First-principles data

## ordered Mg0.25Cd0.25Zn0.5O (P4mm)
LDA results
remark: doubtful
directional harmonic mean hole mass ⟨1/m_h*⟩⁻¹: 0.675 m_e

## Cs2CdSeSO6 (R3m), 4.5 GPa
LAK results
remark: doubtful
directional harmonic mean hole mass ⟨1/m_h*⟩⁻¹: 2.424 m_e

## TiSn3S8 (R-3m)
PBE results
directional harmonic mean hole mass ⟨1/m_h*⟩⁻¹: 0.963 m_e

## CuAu-ordered Al0.5In0.5As (P-4m2), (001) biaxial strain, ε = +1.2%
PBE results
directional harmonic mean hole mass ⟨1/m_h*⟩⁻¹: 0.117 m_e
E_strained − E_unstrained: 2.109 meV atom⁻¹
mean in-plane stress (negative in compression): 1.026 GPa

## ordered W0.5Mo0.5Se0.25Te1.75 (P3m1), (0001) biaxial strain, ε = -3%
rev-vdW-DF2 results
remark: doubtful
directional harmonic mean hole mass ⟨1/m_h*⟩⁻¹: 0.758 m_e
E_strained − E_unstrained: 24.00 meV atom⁻¹

## ordered Mg2Cd0.5Zn0.5As2 (Pm), (100) biaxial strain, ε = -1%
PBEsol results
directional harmonic mean hole mass ⟨1/m_h*⟩⁻¹: 0.236 m_e
E_strained − E_unstrained: 1.423 meV atom⁻¹
mean in-plane stress (negative in compression): -1.049 GPa

## MgCaO2 (R-3m), (11-20) biaxial strain, ε = +2%
WC results
directional harmonic mean hole mass ⟨1/m_h*⟩⁻¹: 0.903 m_e

## BaSrZr2O6 (Pmm2)
PBEsol results
remark: doubtful
directional harmonic mean hole mass ⟨1/m_h*⟩⁻¹: 1.388 m_e

## TiSiO4 (C2), (001) biaxial strain, ε = +1%
MS2 results
remark: doubtful
directional harmonic mean hole mass ⟨1/m_h*⟩⁻¹: 1.885 m_e

## LiGe3P3 (Pmc21)
LDA results
directional harmonic mean hole mass ⟨1/m_h*⟩⁻¹: 0.357 m_e

## ordered Sn0.5Ge0.5Sb2Te4, 2D sheet, +2% uniaxial strain along the shortest lattice vector, other dimensions fixed
rev-vdW-DF2 results
directional harmonic mean hole mass ⟨1/m_h*⟩⁻¹: 0.436 m_e

## SnSi5C6 (Pm), (001) biaxial strain, ε = -0.75%
PBEsol results
remark: doubtful
directional harmonic mean hole mass ⟨1/m_h*⟩⁻¹: 0.569 m_e

## 3C-AlN, (111) biaxial strain, ε = +1%
PBE results
directional harmonic mean hole mass ⟨1/m_h*⟩⁻¹: 0.641 m_e
E_strained − E_unstrained: 3.062 meV atom⁻¹
mean in-plane stress (negative in compression): 4.586 GPa

## Ag2LiScCl6 (Fm-3m), at 4.5 GPa
r2SCAN results
directional harmonic mean hole mass ⟨1/m_h*⟩⁻¹: 1.192 m_e

## InAlO3 (R-3c)
PBEsol results
directional harmonic mean hole mass ⟨1/m_h*⟩⁻¹: 1.738 m_e
Voigt–Reuss–Hill shear modulus: 76.42 GPa
VRH-averaged elastic modulus E: 203.0 GPa
C11: 328.9 GPa
C12: 228.9 GPa

## AlBiO2Te (I4mm)
r2SCAN results
directional harmonic mean hole mass ⟨1/m_h*⟩⁻¹: 0.261 m_e